According to N12, SrZnOTe(11$\bar{2}$0) [P6$_{3}$mc] (4.2 Å thick) (remark: doubtful: it includes the strain energy of another functional's geometry) has a specific surface energy of 0.3 J m⁻².

According to HSE, ScNi$_{4}$As$_{2}$(001) [P4$_{2}$/mnm] (5.6 Å thick) (remark: doubtful: it includes the strain energy of another functional's geometry) has a specific surface energy of 1.7 J m⁻².

At the HSE level, BaCdBiF(100) [P4/nmm] (6.9 Å thick) shows a specific surface energy of 0.5 J m⁻².

According to HSEsol+SOC, Sr$_{2}$BeP$_{2}$(100) [Cmc2$_{1}$] (5.9 Å thick) (remark: doubtful: it includes the strain energy of another functional's geometry) has a specific surface energy of 0.9 J m⁻².

According to PET-OMat-S (machine-learned potential), BaLa$_{2}$Co(11$\bar{2}$0) [R$\bar{3}$m] (6.0 Å thick) has a specific surface energy of 0.5 J m⁻².

According to PET-OMAD-S (machine-learned potential), the (0001) surface of PdAu3 [P63/mmc] (9.4 Å film) has a specific surface energy of 1.1 J m⁻².

According to DFT-LDA, Ag$_{3}$In(100) [I4/mmm] (4.2 Å thick) (remark: doubtful: it includes the strain energy of another functional's geometry) has a specific surface energy of 1.1 J m⁻².

According to GGA-PBEsol, HfTiCu(110) [I4mm] (4.3 Å thick) has a specific surface energy of 2.1 J m⁻².

At the HSE level, HfVGe(100) [P4/nmm] (14.6 Å thick) (remark: doubtful: it includes the strain energy of another functional's geometry) shows a specific surface energy of 2.7 J m⁻².

According to HISS, Ba$_{2}$MgSn$_{6}$(10$\bar{1}$0) [P$\bar{3}$m1] (6.0 Å thick) (remark: doubtful: it includes the strain energy of another functional's geometry) has a specific surface energy of 0.4 J m⁻².

According to GGA-PBEsol, Y$_{2}$Mo$_{2}$Ge$_{2}$C(100) [C2/m] (13.7 Å thick) has a specific surface energy of 2.5 J m⁻².

According to HSE, the (001) surface of YCoGe2 [Cmcm] (4.1 Å film) (remark: doubtful: it includes the strain energy of another functional's geometry) has a specific surface energy of 1.3 J m⁻².